DFT results

formula	space group	theory	result
La5AgSe8	I-4	r2SCAN+rVV10 shifted to the HSE06 gap	calculated onset energy in excess of the band gap E_g 0.35 eV; optical absorption edge at 10 μm⁻¹ (direct transitions only) 2.70 eV; direct-transition absorption coefficient α(589 nm) 0.00 per μm; ideal solar conversion efficiency of a 0.5 micron thick PV cell without phonon-assisted absorption 11.9 %
trigonal Tl3MgNi2F9	P-3m1, no. 164	r2SCAN+U	average Bader volume of Tl 23.3 Å3; average Bader volume of Mg 4.6 Å3; average Bader volume of Ni 8.8 Å3; average Bader volume of F 12.5 Å3